Simulation summary

| Crystal | Symmetry | Theory | Magnetic moment per atom [Bohr magnetons per atom] |
|---|---|---|---|
| GaCo4La | P6/mmm, hexagonal | r2SCAN | 0.00 |
| IrYbBa2O6 | Fm-3m, cubic | r2SCAN | 0.30 |
| PdCo2Hf | P4/mmm, tetragonal | r2SCAN | 0.46 |
| UTlTeO6 | Imma, orthorhombic | r2SCAN | 0.00 |
| YTa2Ru3 | P4/mmm | r2SCAN | 0.00 |
| NbTa2Te2Se4 | P3m1, trigonal | r2SCAN+rVV10 | 0.00 |
| Mn5Mg7O12 | P3m1, trigonal | r2SCAN+U | 0.00 |
| LiFeH2P2O6 | I-42d, tetragonal | r2SCAN+U | 0.00 |
| Ni3Pd2Pt | P-1 | r2SCAN | 0.59 |
| PuCa2NaBr8 | P2/m, monoclinic | r2SCAN+U | 0.42 |
| SrFePO4F2 | P21/c, monoclinic | r2SCAN+U | 0.00 |
| Pd2HgRbF8 | P-1, triclinic | r2SCAN | 0.08 |
| Pt9Cr2Ge | P4/mmm, tetragonal | r2SCAN | 0.52 |
| Sr2AgRhO5 | Cmcm | r2SCAN | 0.00 |
| NiNb2Ge | P21/m, monoclinic | r2SCAN | 0.11 |
| NbO2F5 | Imm2, orthorhombic | r2SCAN+rVV10 | 0.00 |
| FeSc3Ca | Pm-3m, cubic | r2SCAN | 0.03 |
| InMn4Hf | F-43m, cubic | r2SCAN | 0.00 |
| RhMn3As4 | P2/m, monoclinic | r2SCAN | 1.47 |
| NpSc2Ag2S6 | C2/m, monoclinic | r2SCAN | 0.00 |
| Rb5KF7 | Cmcm | r2SCAN | 0.08 |
| BiCeSe2F2 | R-3m, rhombohedral | r2SCAN | 0.17 |
| EuBaH2Br2 | P4mm, tetragonal | r2SCAN | 0.00 |
| NiSnP2O8 | P21/m, monoclinic | r2SCAN+U | 0.00 |